| Formula | Symmetry | System | Theory | N(E) within ~0.2 eV of E_F [states/eV per atom] | Spin polarisation of the electronic states near the Fermi level [%] | Highest spin magnetic moment among all atomic sites [μ_B] |
|---|---|---|---|---|---|---|
| Zr6FeCo5 (010) | Cmmm, no. 65 | film 13.3 angstroms in thickness | r2SCAN | 0.607 | 11.45 | 1.563 |